Computed values

gaseous BMe(dmae), name: (2-dimethylaminoethoxo)(methyl)boron
functional: ωB97M-V//ωB97X-D3(BJ)
remark: not checked against measurements; the ion is at best metastable
adiabatic electron affinity (AEA) for forming the rearranged anion: -0.15 eV